r2SCAN predicts that tetragonal AcCo$_{2}$Si$_{2}$ in No. 139 has a bulk modulus B of 92 GPa.